formula  space group  system  method  remark  result
lattice diffusion of Co in Ir  -  -  RPBE  the same calculation in r2SCAN missed its lab check  energy of the substitutional Co above the most stable state of Co there 0.00 eV; energy of the pair of substitutional Co and a vacancy on Ir sites above the most stable state of Co there 1.58 eV
gaseous SnH2(thf)  -  name: dihydrido(tetrahydrofuran)tin  binary-encounter-Bethe (BEB) theory on G0W0 levels//ωB97X-D3(BJ)  this method missed its lab check  peak total electron-impact ionization cross section 18.1 Å²
ordered Hf₀.₅Zr₀.₅O₂  Pc  defect pair of oxygen-site nitrogen and hafnium-site silicon (NO–SiHf), polar orthorhombic phase, Hf and Zr in alternate (001) planes, charge 0, spin 1/2, on the O site with 2 Hf and 1 Zr at a mean 2.11 Å, about C1 symmetry, nucleus: O with 2 Zr at 2.01 to 2.15 Å and 1 Hf at 2.17 Å, 2.91 Å from the atom with the most spin  DD-PBE0 on HSE06 geometries  this charge is never the stable one; the sign means little, as η is near 1  quadrupole coupling eQVzz/h of ¹⁷O 1.68 MHz
amorphous GaZnO_x (Ga/Zn = 5/1)  -  O atom (bonded to 2 Ga and 1 Zn at 1.82 to 2.00 Å) (the higher in coupling of 2 such), defect-free, quenched sample 8  r2SCAN  such values missed their lab check; a learned potential made the glass  quadrupole coupling C_Q of ¹⁷O 5.69 MHz; field-gradient asymmetry η 0.23
the gas-phase protolysis Pt(CH3)3Cp + HCOOH → Pt(HCOO)(CH3)3 + CpH  -  -  transition-state theory with Eckart tunneling on ωB97M-V//ωB97X-D3(BJ)  this method missed its lab check on rates; part of the path wasn't followed, so the barrier may be higher  log10 of the rate constant in cm³ molecule⁻¹ s⁻¹ (100 °C, high-pressure limit) -25.8; log10 of the rate constant in cm³ molecule⁻¹ s⁻¹ (200 °C, high-pressure limit) -23.7; log10 of the rate constant in cm³ molecule⁻¹ s⁻¹ (300 °C, high-pressure limit) -22.2; log10 of the rate constant in cm³ molecule⁻¹ s⁻¹ (400 °C, high-pressure limit) -21.1
beta-Ga2O3  C2/m  Be on Ga's site next to Ge on Ga's site, in its lowest form at each charge  HSE06  the supercell may bias an open shell's anisotropy; not checked against measurements  lowest principal value of the elastic dipole (positive if it expands the crystal) (charge +1, Fermi level at the valence band top) -11.0 eV; middle principal value of the elastic dipole (positive if it expands the crystal) (charge +1, Fermi level at the valence band top) -9.7 eV; highest principal value of the elastic dipole (positive if it expands the crystal) (charge +1, Fermi level at the valence band top) -5.6 eV
gaseous MnEt(CO)5  -  name: pentacarbonyl(ethyl)manganese  ωB97M-V//ωB97X-D3(BJ)  -  C 2p share of the extra electron's orbital in the relaxed anion 40 %; Mn 3d share of the extra electron's orbital in the relaxed anion 27 %; O 2p share of the extra electron's orbital in the relaxed anion 21 %; C 2s share of the extra electron's orbital in the relaxed anion 7 %; share of the extra electron's orbital in the relaxed anion that lies outside the free atoms' occupied shells 5 %; root-mean-square radius of the extra electron's orbital in the relaxed anion 2.0 Å
amorphous indium gallium zinc oxide with an atomic ratio of In:Ga:Zn = 5:1:3  -  Zn atom (neighbours O at 2.03, 2.06, 2.08 and 2.13 Å; H at 1.68 Å; nearest metal In at 2.88 Å; 1.68 Å from the defect) at interstitial H (charge -1; as H on metal; nearest metals Zn at 1.7 Å, In at 1.9 Å, In at 2.7 Å, In at 3.3 Å and Ga at 3.3 Å)  LAK ΔSCF on r2SCAN geometries  not checked against measurements; a learned potential made the glass; usually not the lowest form at this charge; without the cell's charged background, about 0.2 eV higher per unit of positive charge  core-level Zn 2p binding-energy shift (relative to its element's mean in the defect-free film) -0.05 eV
hexagonal La₂O₃  -  defect pair of lanthanum-site zirconium and a native oxygen interstitial (Zr(La)–Oᵢ), charge +2, spin 1/2, about C1 symmetry, nucleus: O with 1 O at 1.33 Å, 1 Zr at 2.33 Å and 3 La at 2.57 to 2.97 Å, part of the defect and with the most spin  HSE06  -  isotropic ¹⁷O hyperfine coupling a -47.2 MHz; axial ¹⁷O hyperfine coupling b (A∥ = a + 2b) -87.4 MHz; net spin on the atom (in its Voronoi cell) 0.474 electrons; net s spin on the atom (in its PAW sphere) 0.009 electrons; net p spin on the atom (in its PAW sphere) 0.418 electrons
N₂O(ads) → NO(ads) + N(ads) on Ru(0001) with 1.3 nm⁻² of preadsorbed 1,5-cyclooctadiene  -  1.59 nm² cell, cod: 1,5-cyclooctadiene  r2SCAN+rVV10//rev-vdW-DF2  not checked against measurements  reaction energy (each species adsorbed separately) -2.21 eV
2H-WSe2 (P63/mmc) with Mo on 4.17% of the W sites (6.7×10²⁰ cm⁻³)  -  bulk layered crystal, periodic array of neutral dopants, at the undoped r2SCAN+rVV10 lattice, no spin-orbit coupling  r2SCAN on r2SCAN+rVV10 geometries  not checked against measurements  band velocity relative to the undoped band's (corrected for the array's band folding, conduction band, at the level that one electron per dopant would reach) 0.97; spectral weight kept by the unfolded band (conduction band, at the level that one electron per dopant would reach) 97 %; share of the band on Mo (conduction band, at the level that one electron per dopant would reach) 8.0 %; share of the band on the replaced atom before doping (conduction band, at the level that one electron per dopant would reach) 3.2 %
zinc-blende GaAs  F-43m  O on As's site next to Se on As's site, charge +1, spin 1/2, about Cs symmetry, nucleus: As with 4 Ga at 2.43 to 2.46 Å, 6.32 Å from the atom with the most spin  PBEsol on HSE06 geometries  this charge is never the stable one; rough, as it's sensitive to the k-mesh  quadrupole coupling eQVzz/h of ⁷⁵As 19.5 MHz
In on Si's site near the interface of pseudomorphic Si0.75Ge0.25 on Si(001)  -  3.4 Å into the Si from interface 1  HISS  one site in one model; one charge is only metastable; the same calculation in HSE06 missed its lab check  transition level above valence band of Si0.75Ge0.25 (0/-1) -0.08 eV
baddeleyite-type HfO₂  -  defect pair of hafnium-site indium and hafnium-site niobium (InHf–NbHf), charge -1, spin 1/2, about C1 symmetry, nucleus: O with 3 Hf at 2.15 to 2.26 Å and 1 Nb at 2.16 Å, 2.16 Å from the atom with the most spin  r2SCAN on HSE06 geometries  in a test radical the isotropic part was over 25% off the all-electron value  isotropic ¹⁷O hyperfine coupling a -2.15 MHz; axial ¹⁷O hyperfine coupling b (A∥ = a + 2b) -4.12 MHz
amorphous Ga-Zn oxide (Ga:Zn = 1:1)  -  O atom (bonded to 1 Ga and 2 Zn; 2.71 Å from the defect) at an O vacancy with one H 2.2 Å away (charge -1; as H on metal; the missing O was bonded to 2 Ga and 2 Zn; the metals nearest to the vacant site are Ga at 1.4 Å, Ga at 1.6 Å, Zn at 2.1 Å, Zn at 2.6 Å and Zn at 2.7 Å)  r2SCAN  such values missed their lab check; a learned potential made the glass; metals trap two of the electrons  quadrupole coupling C_Q of ¹⁷O 4.92 MHz; field-gradient asymmetry η 0.48
amorphous In-Ga-Zn oxide (In:Ga:Zn = 3:1:1)  -  In atom (bonded to 6 O; 3.24 Å from the defect) at interstitial H (charge +1; as a hydroxyl; nearest metals Ga at 2.4 Å, Zn at 2.4 Å, Zn at 2.7 Å, In at 3.0 Å and In at 3.2 Å)  r2SCAN  such values missed their lab check, which had only other elements; a learned potential made the glass  quadrupole coupling C_Q of ¹¹⁵In 230 MHz; field-gradient asymmetry η 0.46